First-principles data

According to PBE0-D3(BJ)//ωB97X-D3(BJ), the gas-phase dissociative ionization e⁻ + 1-C4H8 → C2H5⁺ + C2H3 + 2 e⁻ (parent molecule: 1-butene) has a thermochemical threshold at 0 K of 12.29 eV.
According to B2GP-PLYP-D3(BJ)//ωB97X-D3(BJ), the gas-phase dissociative electron attachment e⁻ + CMe4 → CH2tBu + H⁻ (parent molecule: neopentane) (remark: not checked against measurements) has a thermochemical threshold at 0 K of 3.75 eV.
According to ωB97M-V//ωB97X-D3(BJ), the gas-phase ion-pair formation e⁻ + SiBr(NMe2) → SiBr⁺ + NMe2⁻ + e⁻ (remark: not checked against measurements) has a thermochemical threshold at 0 K of 10.67 eV.
According to B2GP-PLYP-D3(BJ)//ωB97X-D3(BJ), the loss of Cl⁻ from ZrCl2I on gas-phase electron attachment to leave neutral ZrClI (remark: not checked against measurements) has a thermochemical threshold at 0 K of 1.75 eV.
According to B2GP-PLYP-D3(BJ)//ωB97X-D3(BJ), the gas-phase ion-pair formation e⁻ + MeNO2 → NO2⁻ + CH3⁺ + e⁻ (parent molecule: nitromethane) (remark: not checked against measurements) has a thermochemical threshold at 0 K of 10.07 eV.
At the CCSD(T)//ωB97X-D3(BJ) level, the gas-phase dissociative ionization e⁻ + GeH2Ph → GeHPh + H⁺ + 2 e⁻ (remark: not checked against measurements) shows a thermochemical threshold at 0 K of 15.89 eV.
According to CCSD(T)//ωB97X-D3(BJ), the gas-phase dissociative ionization e⁻ + GeH3(SiMe3) → GeH2(SiMe3) + H⁺ + 2 e⁻ (remark: not checked against measurements) has a thermochemical threshold at 0 K of 17.06 eV.
According to B2GP-PLYP-D3(BJ)//ωB97X-D3(BJ), the gas-phase dissociative ionization e⁻ + Ru(allyl)Br → RuBr + allyl⁺ + 2 e⁻ (remark: not checked against measurements) has a thermochemical threshold at 0 K of 11.20 eV.